Relaxed structures from a DFT study of these cases:
- bis(ethylcyclopentadienyl)ruthenium adsorbed on a full inhibitor layer of butylphosphonic acid (bound by BuPO3H2 + OH* → PC4H10O3* + H2O; 3.8 per nm²) on a disordered RuO2 layer on Ru(0001), with 3.8 OH per nm² (a model of ruthenium's native oxide)
- the reaction Ru(EtCp)2 → C14H17Ru* + H* (by C-H scission; Ru(EtCp)2 = bis(ethylcyclopentadienyl)ruthenium) at a full inhibitor layer of butylphosphonic acid (bound by BuPO3H2 + OH* → PC4H10O3* + H2O; 3.8 per nm²) on a disordered RuO2 layer on Ru(0001), with 3.8 OH per nm² (a model of ruthenium's native oxide)
- the reaction [C4H10O3P]H* + Ru(EtCp)2 → [C4H10O3P]Ru(EtCp)* + EtCpH (Ru(EtCp)2 = bis(ethylcyclopentadienyl)ruthenium) at a full inhibitor layer of butylphosphonic acid (bound by BuPO3H2 + OH* → PC4H10O3* + H2O; 3.8 per nm²) on a disordered RuO2 layer on Ru(0001), with 3.8 OH per nm² (a model of ruthenium's native oxide)
- bis(ethylcyclopentadienyl)ruthenium adsorbed on a full inhibitor layer of butylphosphonic acid (bound by BuPO3H2 + OH* → PC4H10O3* + H2O; 3.8 per nm²), less one molecule per cell, on a disordered RuO2 layer on Ru(0001), with 3.8 OH per nm² (a model of ruthenium's native oxide)
- the reaction Ru(EtCp)2 → C14H17Ru* + H* (by C-H scission; Ru(EtCp)2 = bis(ethylcyclopentadienyl)ruthenium) at a full inhibitor layer of butylphosphonic acid (bound by BuPO3H2 + OH* → PC4H10O3* + H2O; 3.8 per nm²), less one molecule per cell, on a disordered RuO2 layer on Ru(0001), with 3.8 OH per nm² (a model of ruthenium's native oxide)
- the reaction [C4H9O3P]H* + Ru(EtCp)2 → [C4H9O3P]Ru(EtCp)* + EtCpH (Ru(EtCp)2 = bis(ethylcyclopentadienyl)ruthenium) at a full inhibitor layer of butylphosphonic acid (bound by BuPO3H2 + OH* → PC4H10O3* + H2O; 3.8 per nm²), less one molecule per cell, on a disordered RuO2 layer on Ru(0001), with 3.8 OH per nm² (a model of ruthenium's native oxide)
- the reaction O-H* + Ru(EtCp)2 → O-Ru(EtCp)* + EtCpH (Ru(EtCp)2 = bis(ethylcyclopentadienyl)ruthenium) at a full inhibitor layer of butylphosphonic acid (bound by BuPO3H2 + OH* → PC4H10O3* + H2O; 3.8 per nm²), less one molecule per cell, on a disordered RuO2 layer on Ru(0001), with 3.8 OH per nm² (a model of ruthenium's native oxide)

They can include metastable forms and reference structures, such as a clean host or a free molecule. Learned potentials proposed many of the starting structures, and made any amorphous part.

A slab (C38H78O47P6Ru92, net moment 0.3 μB), relaxed in r2SCAN+rVV10 with the first 25 atoms held:
261
Lattice="13.485 0 0 -6.7425 11.6784 0 0 0 32.5" pbc="T T F"
Ru 1.348 0.779 6
Ru 4.045 0.779 6
Ru 6.742 0.779 6
Ru 9.439 0.779 6
Ru 12.136 0.779 6
Ru 0 3.114 6
Ru 2.697 3.114 6
Ru 5.394 3.114 6
Ru 8.091 3.114 6
Ru 10.788 3.114 6
Ru -1.349 5.45 6
Ru 1.348 5.45 6
Ru 4.045 5.45 6
Ru 6.742 5.45 6
Ru 9.439 5.45 6
Ru -2.697 7.786 6
Ru 0 7.786 6
Ru 2.697 7.786 6
Ru 5.394 7.786 6
Ru 8.091 7.786 6
Ru -4.046 10.121 6
Ru -1.349 10.121 6
Ru 1.348 10.121 6
Ru 4.045 10.121 6
Ru 6.742 10.121 6
Ru 10.806 1.531 8.045
Ru 5.386 1.563 8.031
Ru -1.339 3.908 8.02
Ru 1.349 3.9 8.03
Ru 9.423 3.877 7.992
Ru -2.683 6.235 8.026
Ru -0.014 6.238 8.034
Ru 2.706 6.231 8.034
Ru 8.061 6.242 8.043
Ru -4.05 8.549 8.02
Ru 1.341 8.58 8.042
Ru 6.745 8.554 8.048
Ru -2.712 10.897 8.049
Ru 0.02 1.537 8.062
Ru 2.675 1.567 8.085
Ru 8.097 1.567 8.065
Ru 4.037 3.882 8.06
Ru 6.745 3.887 8.063
Ru 5.396 6.224 8.072
Ru -1.346 8.585 8.067
Ru 4.073 8.586 8.054
Ru -5.404 10.904 8.052
Ru -0.018 10.866 8.074
Ru 2.674 10.887 8.071
Ru 5.414 10.893 8.066
Ru 10.747 3.08 10.011
Ru 9.429 5.424 9.991
Ru 6.724 0.733 10.086
Ru 4.056 0.827 10.112
Ru 9.474 0.862 10.136
Ru 5.362 3.093 10.103
Ru -0.052 3.198 10.054
Ru 4.043 5.434 10.116
Ru -1.347 5.463 10.147
Ru 1.357 5.533 10.053
Ru -2.695 7.777 10.082
Ru -0.005 7.781 10.133
Ru 2.75 7.782 10.061
Ru 8.155 7.815 10.121
Ru -4.082 10.103 10.057
Ru 12.173 0.885 10.177
Ru 2.63 3.14 10.212
Ru 8.066 3.062 10.194
Ru 6.735 5.435 10.152
Ru 5.469 7.716 10.186
Ru 1.244 10.022 10.201
Ru 6.64 10.022 10.183
Ru -1.417 10.1 10.245
Ru 4.131 10.113 10.188
Ru 1.354 0.889 10.276
O 2.631 10.817 11.379
O 9.583 2.428 11.592
O -0.583 4.135 11.802
O 5.439 10.096 11.765
O 9.596 5.139 11.864
O 6.881 0.595 12.004
O 3.1 7.984 11.971
O -2.454 10.069 12.041
O 4.028 1.047 12.057
O 12.196 1.237 12.128
O 1.362 5.964 12.086
O 2.18 3.419 12.161
O 4.01 5.221 12.204
O 6.657 5.308 12.157
O 5.711 7.613 12.159
O 8.767 7.67 12.187
O 1.39 1.185 12.292
Ru -4.123 11.372 12.295
Ru 6.77 11.486 12.271
Ru 4.034 3.03 12.411
Ru 7.247 2.428 12.563
Ru -2.749 8.067 12.647
Ru -2.071 5.428 12.656
Ru -0.07 7.457 12.662
Ru 1.938 9.452 12.748
Ru -0.53 10.509 12.784
O -5.557 10.043 12.928
Ru 8.368 5.886 13.093
Ru 0.761 4.392 13.203
O 5.661 2.792 13.256
Ru 5.318 6.12 13.323
Ru 2.856 6.561 13.259
Ru 9.437 2.518 13.581
O 8.124 3.989 13.589
O -1.137 8.744 13.602
O 10.963 3.797 13.723
O -3.236 6.501 13.749
Ru 7.564 8.316 13.664
O 10.277 0.85 13.839
O -0.504 5.814 13.751
O 1.496 7.857 13.842
Ru 11.857 2.062 13.943
O 0.967 10.535 13.875
O 3.583 9.737 14.05
O 0.054 2.954 14.092
O 5.529 0.173 14.196
O -3.575 11.044 14.305
O 13.021 0.425 14.502
O 6.959 6.561 14.478
O 4.222 7.304 14.584
O 3.582 1.789 14.686
O 2.022 5.264 14.736
O 5.972 9.12 14.731
O 4.988 4.647 14.812
P 4.194 0.4 14.874
P 4.484 8.859 14.893
H -4.67 11.024 15.119
H -2.608 8.488 15.204
H 9.998 0.063 15.292
H 7.164 6.463 15.439
C -4.859 8.441 15.426
O 8.941 2.367 15.6
H 8.665 4.585 15.594
H -0.516 6.785 15.608
H 3.469 2.677 15.701
C -3.486 8.587 15.823
P 0.133 0.272 15.911
O -5.383 11.063 15.896
O 11.445 2.346 15.966
H 5.934 2.129 16.057
H 1.489 2.117 16.184
P 4.876 4.178 16.236
P 1.598 5.785 16.168
H 0.673 7.955 16.168
O 10.062 0.234 16.284
H 7.095 3.362 16.289
H -0.87 10.133 16.342
P 10.086 1.829 16.435
H -2.292 4.989 16.375
C 0.258 6.962 16.353
H 6.603 0.017 16.486
O 3.518 3.42 16.472
C 4.459 0.072 16.635
C 8.967 4.926 16.566
H 2.99 8.377 16.551
C 7.861 8.614 16.638
C 3.895 8.987 16.595
H 4.904 11.435 16.641
C 6.142 3.007 16.673
H 6.795 8.598 16.685
H 3.552 10.003 16.747
C 0.673 1.722 16.79
H -0.116 2.465 16.826
H 1.725 3.85 16.91
O 1.003 4.505 16.868
O 2.765 6.35 16.911
C -0.936 11.072 16.904
O 5.847 11.236 16.854
C 10.315 5.153 16.982
H -3.124 11.158 16.998
H 4.406 1.032 17.149
Ru 9.18 7 17.054
H 3.999 5.845 17.173
C -3.443 8.951 17.207
O 4.921 5.322 17.281
H 5.214 7.569 17.593
H 7.024 5.226 17.676
C 8.1 5.241 17.664
C -4.775 8.989 17.72
C -0.355 6.836 17.754
H -1.222 7.502 17.776
C 4.74 8.535 17.785
H -2.549 9.143 17.773
H -0.745 5.825 17.851
H 5.539 9.256 17.955
H 1.323 10.007 17.963
H 2.052 0.728 18.14
C 1.136 1.324 18.202
H 6.711 1.654 18.226
C 9.898 2.079 18.191
C 6.28 2.657 18.17
C -3.222 5.609 18.339
H 8.83 1.989 18.406
H 10.173 3.114 18.401
C -0.643 10.815 18.386
H 8.082 0.003 18.466
H 7.032 3.325 18.597
C 0.854 10.721 18.644
H 0.382 0.671 18.652
H -1.121 9.892 18.727
H 10.468 0.072 18.771
H 4.307 1.984 18.815
H 2.178 3.127 18.796
C 8.902 5.66 18.766
H 1.008 8.103 18.83
H 11.775 1.237 18.852
H 3.111 7.709 18.903
C 10.707 1.104 19.049
H 4.596 3.691 19.049
H -2.387 5.875 18.965
H 1.347 6.398 19.001
C 0.535 7.128 18.952
H -5.858 10.281 18.996
H -1.077 11.611 18.999
C 5.071 2.709 19.107
C 3.909 8.434 19.058
C -5.214 9.399 19.091
C 1.358 2.497 19.152
H 0.464 3.132 19.165
H 3.422 9.399 19.249
H 7.637 8.617 19.518
H 1.078 10.411 19.668
H -3.469 10.556 19.661
C -4.06 9.714 20.031
C 8.428 5.97 20.148
H 7.346 6.129 20.128
H 5.217 7.058 20.089
H -3.385 8.859 20.128
H -1.084 7.806 20.238
C -0.248 7.1 20.26
C 4.741 8.026 20.265
C 10.435 1.289 20.536
C 5.506 2.443 20.544
H -0.659 6.106 20.455
H 8.877 6.902 20.504
H 5.53 8.754 20.472
H 2.553 1.357 20.557
H 6.023 1.483 20.635
C 1.675 2.008 20.559
H 9.355 1.227 20.715
H 10.738 2.297 20.84
H 8.387 3.885 20.771
H 6.194 3.219 20.889
H 0.842 1.431 20.971
H -4.423 9.973 21.027
C 8.779 4.842 21.121
H 0.386 7.362 21.109
H 4.074 10.916 21.121
H 12.236 0.276 21.195
H 4.654 2.429 21.225
H 1.876 2.839 21.238
H 9.862 4.739 21.212
H 4.127 7.935 21.165
C 11.159 0.244 21.375
H 8.372 5.035 22.116
H 10.993 0.397 22.442

A slab (C24H60O47P6Ru91, net moment 1.9 μB), relaxed in r2SCAN+rVV10 with the first 25 atoms held:
228
Lattice="13.485 0 0 -6.7425 11.6784 0 0 0 30" pbc="T T F"
Ru 1.348 0.779 6
Ru 4.045 0.779 6
Ru 6.742 0.779 6
Ru 9.439 0.779 6
Ru 12.136 0.779 6
Ru 0 3.114 6
Ru 2.697 3.114 6
Ru 5.394 3.114 6
Ru 8.091 3.114 6
Ru 10.788 3.114 6
Ru -1.349 5.45 6
Ru 1.348 5.45 6
Ru 4.045 5.45 6
Ru 6.742 5.45 6
Ru 9.439 5.45 6
Ru -2.697 7.786 6
Ru 0 7.786 6
Ru 2.697 7.786 6
Ru 5.394 7.786 6
Ru 8.091 7.786 6
Ru -4.046 10.121 6
Ru -1.349 10.121 6
Ru 1.348 10.121 6
Ru 4.045 10.121 6
Ru 6.742 10.121 6
Ru 5.388 1.557 8.033
Ru -1.36 3.895 8.05
Ru 1.347 3.893 8.034
Ru 6.739 3.897 8.047
Ru 9.429 3.878 8.004
Ru -2.684 6.234 8.029
Ru -0.013 6.236 8.035
Ru 2.714 6.232 8.032
Ru 8.068 6.239 8.033
Ru -4.042 8.553 8.013
Ru 1.342 8.579 8.039
Ru 6.746 8.563 8.038
Ru -5.399 10.906 8.049
Ru 0.015 1.533 8.07
Ru 10.801 1.534 8.077
Ru 2.676 1.566 8.081
Ru 8.098 1.555 8.057
Ru 4.034 3.889 8.06
Ru 5.394 6.229 8.06
Ru -1.341 8.581 8.066
Ru 4.067 8.589 8.051
Ru -2.71 10.899 8.051
Ru -0.017 10.874 8.075
Ru 2.676 10.895 8.073
Ru 5.414 10.904 8.071
Ru 9.445 5.409 10.006
Ru 1.371 5.531 10.044
Ru 6.738 0.745 10.111
Ru 4.056 0.828 10.112
Ru 5.361 3.096 10.086
Ru 8.048 3.096 10.084
Ru 10.711 3.073 10.068
Ru -0.041 3.19 10.069
Ru 4.059 5.441 10.117
Ru 6.741 5.44 10.131
Ru -2.686 7.788 10.082
Ru 0.01 7.778 10.132
Ru 2.761 7.772 10.062
Ru 5.478 7.759 10.134
Ru 8.161 7.799 10.081
Ru -4.074 10.097 10.056
Ru 9.456 0.87 10.171
Ru 12.163 0.898 10.214
Ru 2.637 3.139 10.207
Ru -1.323 5.462 10.155
Ru 1.246 10.02 10.195
Ru 6.666 10.044 10.166
Ru -1.404 10.093 10.232
Ru 4.142 10.104 10.185
Ru 1.364 0.881 10.278
O 2.64 10.802 11.369
O 5.453 10.115 11.743
O 9.454 2.2 11.843
O -0.532 4.192 11.785
O 9.698 5.082 11.878
O 6.909 0.553 12.025
O 3.173 7.907 11.964
O -2.435 10.072 12.042
O 4.027 1.029 12.066
O 6.714 5.309 12.123
O 1.398 5.984 12.058
O 8.716 7.596 12.088
O 12.18 1.202 12.21
O 2.262 3.42 12.157
O 4.09 5.208 12.215
O 5.805 7.682 12.17
O 1.418 1.176 12.286
Ru -4.116 11.344 12.325
Ru 6.795 11.484 12.286
Ru 4.135 3.034 12.375
Ru 7.428 2.371 12.55
Ru -2.762 8.086 12.646
Ru -2.006 5.472 12.682
Ru -0.038 7.479 12.675
Ru 1.965 9.376 12.714
Ru -0.493 10.443 12.762
O -5.608 9.952 12.87
Ru 8.393 5.856 13.067
O 5.772 2.758 13.158
Ru 0.858 4.413 13.178
Ru 5.424 6.15 13.337
Ru 2.89 6.495 13.263
Ru 7.311 8.186 13.386
O 8.249 3.917 13.551
O -1.158 8.715 13.611
O 11.17 3.822 13.724
O -0.412 5.836 13.746
Ru 9.654 2.575 13.789
O -3.236 6.536 13.755
O 1.532 7.81 13.848
O 1.023 10.484 13.847
O 3.64 9.691 13.875
Ru 12.057 2.074 14.047
O 0.248 2.92 14.04
O -1.201 11.644 14.235
O 10.436 0.947 14.309
O 7.038 6.51 14.443
O -3.631 10.935 14.36
O 13.234 0.376 14.559
O 4.228 7.274 14.583
O 4.971 4.655 14.657
O 2.097 5.095 14.746
O 5.97 9.045 14.681
P 4.467 8.843 14.818
O 3.739 1.612 14.865
P 4.229 0.16 14.96
H -4.777 10.577 15.272
H 3.964 2.413 15.681
O 9.501 3.092 15.827
H -0.165 6.921 15.913
O -5.557 10.437 15.914
P 0.259 -0.001 15.957
H 6.802 2.742 15.951
H 7.492 4.338 15.978
H -0.658 5.236 16.007
H 10.031 0.608 16.066
O -1.501 2.607 16.05
P 5.154 4.349 16.135
P 1.684 5.47 16.233
H 2.031 1.502 16.269
H -0.238 10.619 16.439
O 4.115 3.266 16.529
C 6.763 3.702 16.479
C -0.015 5.991 16.465
H 2.903 8.647 16.509
C 3.876 9.148 16.479
H 3.676 10.219 16.508
P 10.603 2.526 16.693
C -2.252 11.351 16.682
H 6.423 0.635 16.834
C 1.132 1.268 16.841
H 0.528 2.171 16.846
O 2.648 6.468 16.786
H -2.685 10.354 16.817
H 2.613 3.697 16.936
O 5.838 11.231 16.893
H 11.805 0.155 16.957
O 10.271 0.964 16.96
O 1.707 4.111 17.023
H 4.028 6.001 16.955
O 4.969 5.577 17.061
C -0.77 11.342 17.066
H 3.933 0.358 17.325
H 5.793 8.977 17.449
C 4.753 8.724 17.655
H 4.717 7.647 17.782
C -0.382 6.179 17.944
H 7.956 2.849 18.006
C 7.112 3.541 17.962
H -1.468 6.328 17.985
H 0.146 8.254 18.007
H 10.838 4.315 18.179
H -4.786 11.489 18.221
C 1.457 0.785 18.266
C 10.698 3.239 18.32
H 7.469 4.503 18.344
H 1.474 10.28 18.303
H 3.209 2.033 18.465
H 5.609 2.09 18.49
H -0.173 5.259 18.503
C -0.548 11.022 18.538
C 0.287 7.363 18.631
H 8.124 0.32 18.657
H -0.695 2.871 18.721
H 1.365 7.2 18.679
H 0.525 0.615 18.813
H 9.732 3.101 18.809
H -0.988 10.046 18.769
H 4.186 10.466 18.792
C 6.029 3.013 18.898
C 0.932 11.028 18.887
H 5.201 3.723 18.953
C 4.315 9.39 18.955
C 2.327 1.76 19.052
H 5.661 0.071 19.16
H 11.728 1.551 19.196
C 11.82 2.644 19.174
H 1.78 2.695 19.205
H 3.329 9.011 19.246
H 6.298 9.554 19.801
H 1.105 10.819 19.944
C -0.273 7.604 20.024
H -1.346 7.813 19.993
C 5.317 9.16 20.079
H 3.397 0.294 20.239
H 7.399 2.03 20.268
C 6.587 2.762 20.293
H 5.437 8.094 20.284
C 2.766 1.175 20.387
H 0.217 8.448 20.512
C -1.712 3.174 20.602
H -1.601 4.264 20.586
H 6.983 3.685 20.724
H -0.129 6.726 20.659
H 1.907 0.865 20.987
H 3.336 1.899 20.971
H 5.822 2.381 20.971
H 10.782 2.972 21.022
H 5.011 9.649 21.007
H 0.359 2.786 21.112
H -0.74 1.465 21.508
C -0.64 2.553 21.485
H -0.707 2.915 22.512

A slab (C38H78O47P6Ru92, net moment 3.7 μB), relaxed in r2SCAN+rVV10 with the first 25 atoms held:
261
Lattice="13.485 0 0 -6.7425 11.6784 0 0 0 32.5" pbc="T T F"
Ru 1.348 0.779 6
Ru 4.045 0.779 6
Ru 6.742 0.779 6
Ru 9.439 0.779 6
Ru 12.136 0.779 6
Ru 0 3.114 6
Ru 2.697 3.114 6
Ru 5.394 3.114 6
Ru 8.091 3.114 6
Ru 10.788 3.114 6
Ru -1.349 5.45 6
Ru 1.348 5.45 6
Ru 4.045 5.45 6
Ru 6.742 5.45 6
Ru 9.439 5.45 6
Ru -2.697 7.786 6
Ru 0 7.786 6
Ru 2.697 7.786 6
Ru 5.394 7.786 6
Ru 8.091 7.786 6
Ru -4.046 10.121 6
Ru -1.349 10.121 6
Ru 1.348 10.121 6
Ru 4.045 10.121 6
Ru 6.742 10.121 6
Ru 5.388 1.558 8.024
Ru -1.348 3.913 8.039
Ru 1.347 3.89 8.03
Ru 6.742 3.888 8.041
Ru 9.423 3.881 8.007
Ru -2.677 6.234 8.033
Ru -0.026 6.239 8.034
Ru 8.073 6.247 8.047
Ru -4.041 8.539 8.02
Ru 1.355 8.578 8.045
Ru 6.739 8.551 8.015
Ru -5.376 10.918 8.028
Ru -2.696 10.9 8.046
Ru 5.38 10.917 8.042
Ru 0.015 1.544 8.055
Ru 2.688 1.563 8.091
Ru 8.091 1.565 8.076
Ru 10.793 1.551 8.051
Ru 4.039 3.896 8.063
Ru 2.727 6.234 8.054
Ru 5.394 6.221 8.073
Ru -1.35 8.58 8.065
Ru 4.072 8.588 8.073
Ru -0.007 10.871 8.071
Ru 2.696 10.876 8.093
Ru 10.719 3.091 10.044
Ru 9.421 5.446 10.026
Ru 1.331 5.512 10.023
Ru 6.787 10.25 10.025
Ru 6.723 0.732 10.109
Ru 5.403 3.093 10.085
Ru -0.047 3.187 10.056
Ru 6.761 5.411 10.123
Ru -2.697 7.784 10.117
Ru -0.005 7.787 10.102
Ru 2.763 7.771 10.113
Ru 8.167 7.811 10.124
Ru -4.047 10.11 10.061
Ru 1.325 0.818 10.217
Ru 4.079 0.869 10.161
Ru 9.466 0.852 10.159
Ru 12.185 0.855 10.16
Ru 8.056 3.053 10.2
Ru 2.609 3.153 10.181
Ru 4.094 5.444 10.172
Ru -1.322 5.454 10.218
Ru 5.412 7.699 10.181
Ru 1.253 10.008 10.202
Ru -1.355 10.095 10.216
Ru 4.226 10.069 10.254
O 2.646 10.77 11.377
O 9.433 2.506 11.575
O -0.695 4.153 11.765
O 9.429 5.17 11.927
O 6.938 0.416 12.049
O 1.186 5.924 11.995
O -2.341 10.148 12.028
O 4.13 1.245 12.09
O 12.104 1.284 12.106
O 2.189 3.383 12.125
O 5.571 7.465 12.135
O 2.98 7.791 12.079
O 8.453 7.777 12.141
O 1.296 1.019 12.223
O 6.767 5.164 12.156
Ru 6.767 8.968 12.224
O 5.042 10.026 12.157
Ru -3.921 11.476 12.223
Ru 6.486 11.418 12.287
Ru 4.087 3.244 12.383
Ru 6.94 2.248 12.491
O 4.124 5.259 12.453
Ru -0.261 7.39 12.606
Ru -2.934 8.193 12.652
Ru -2.251 5.384 12.757
Ru 1.902 9.315 12.78
O -5.457 10.313 12.756
Ru -0.497 10.396 12.844
Ru 0.744 4.372 13.134
Ru 8.171 6.001 13.196
Ru 2.611 6.348 13.285
O 5.616 3.008 13.426
Ru 5.708 6.125 13.516
Ru 8.936 2.668 13.584
O 10.885 3.677 13.587
O -1.289 8.653 13.595
O 10.108 1.216 13.703
O -3.409 6.618 13.727
O -0.588 5.751 13.75
O 1.245 7.732 13.781
Ru 11.857 2.033 13.93
O -0.027 2.955 14.013
O 0.975 10.371 13.959
O 8.295 4.35 14.052
O -3.503 11.152 14.214
O 5.661 0.087 14.284
O 12.64 0.157 14.406
O 7.165 7.022 14.439
O 3.404 9.479 14.37
O 4.043 7.022 14.564
O 2.139 4.761 14.681
P 4.33 0.273 15.004
H -4.7 11.42 14.989
O 3.955 1.731 15.18
O 5.558 4.979 15.249
H -3.308 8.895 15.184
O 6.752 9.65 15.226
H 3.137 11.461 15.267
P 3.683 8.35 15.355
P 6.694 11.126 15.549
O 8.828 2.408 15.614
O 1.357 0.08 15.663
H 2.612 2.304 15.748
H 5.449 2.518 15.764
H 1.424 7.787 15.812
H 5.76 9.009 15.808
O 11.386 2.269 15.893
H -0.514 4.561 15.904
H -1.669 7.123 15.928
H 8.444 4.952 16.066
H -1.055 9.54 16.083
O 9.907 0.147 16.174
O 1.828 2.773 16.189
P 1.866 4.325 16.165
H -3.318 6.579 16.189
C -3.053 8.749 16.239
P 10.005 1.718 16.297
O 4.861 8.621 16.302
O 6.18 2.832 16.352
C 2.281 8.037 16.437
P 6.141 4.404 16.53
C -2.586 7.327 16.489
C -2.326 11.196 16.631
C 0.216 4.808 16.678
C -1.963 9.719 16.672
H 1.498 10.027 16.727
H 0.232 5.9 16.767
H -3.977 8.962 16.79
C 7.793 4.989 16.935
H 2.528 7.145 17.012
H 8.243 7.109 16.965
O 2.894 4.93 17.081
H -3.282 11.38 17.132
H 5.175 0.112 17.154
H 5.023 11.045 17.223
C 6.04 11.43 17.185
H 12.75 0.836 17.322
C 1.915 9.223 17.34
H 3.728 1.976 17.491
H 8.166 4.239 17.641
C 7.762 6.375 17.613
H -2.372 7.192 17.552
H 6.734 6.723 17.745
H -1.709 9.475 17.708
H -0.383 3.099 17.834
O 5.442 4.711 17.848
H 2.811 9.628 17.821
H 0.082 8.265 17.923
C -0.176 4.16 18.009
H -2.239 4.753 17.966
H 7.056 9.706 17.993
H 7.779 1.653 18.094
C 9.897 1.958 18.056
H 9.921 3.037 18.227
C 6.932 10.766 18.238
H -5.558 11.219 18.201
H 3.928 6.931 18.27
C 0.906 8.801 18.407
H 8.716 0.244 18.539
H 10.815 1.542 18.483
C 3.82 2.284 18.517
H -0.049 10.747 18.626
C 8.654 1.326 18.664
H 0.66 4.211 18.711
C -1.387 4.82 18.651
H 5.962 2.397 18.818
H -1.189 5.892 18.771
H 9.473 5.967 18.846
Ru 3.747 4.408 19.004
C 8.45 6.338 18.973
H 1.67 2.441 19.128
H 1.388 8.091 19.078
H -4.468 8.428 19.078
H 1.459 6.116 19.153
C 3.664 6.499 19.222
C 0.357 9.946 19.247
C 5.064 2.087 19.349
H 4.242 10.573 19.267
C 2.715 2.566 19.366
H 5.158 9.089 19.495
H 7.934 5.598 19.602
H 5.207 1.046 19.693
C 2.385 6.041 19.702
C 8.479 7.687 19.676
C 6.364 10.884 19.651
H 7.467 8.069 19.833
C 5.058 10.122 19.838
H 12.964 0.265 19.901
H 11.637 3.132 19.934
H -0.439 9.598 19.91
H 1.14 10.379 19.874
C -1.725 4.214 20.005
C 8.482 1.676 20.137
H 8.486 2.768 20.242
H 5.627 6.325 20.224
C 4.552 6.212 20.282
H -2.646 4.629 20.421
H 7.111 10.503 20.355
H 7.493 1.34 20.456
C 4.694 3.05 20.464
C 3.27 3.055 20.592
H -0.923 4.401 20.723
H 8.969 7.626 20.651
H 10.544 1.361 20.784
H -0.163 6.836 20.844
H 4.75 10.103 20.885
H 2.747 11.652 21.021
C 9.529 1.064 21.058
H 6.613 3.627 21.173
C 2.46 5.978 21.167
H 2.718 3.384 21.461
C 3.775 6.094 21.514
C 5.635 3.362 21.583
H 0.858 4.774 21.851
C 0.202 6.823 21.873
H 6.075 1.265 22.027
H 9.368 1.37 22.093
H 5.28 4.226 22.143
C 1.292 5.762 22.059
H 0.59 7.817 22.099
C 5.771 2.175 22.545
H 4.177 6.035 22.515
H -0.649 6.626 22.527
H 4.817 1.971 23.036
H 1.627 5.742 23.099
H 6.513 2.384 23.317
